Simulation summary

- Ca4SbAsO in I4mm, holes: HSE06 with spin–orbit coupling S at carrier concentration 1e+18 cm⁻³ and T = 300 K 395 uV/K, S at carrier concentration 1e+19 cm⁻³ and T = 300 K 211 uV/K, S at carrier concentration 1e+20 cm⁻³ and T = 300 K 94 uV/K, S at carrier concentration 1e+21 cm⁻³ and T = 300 K 31 uV/K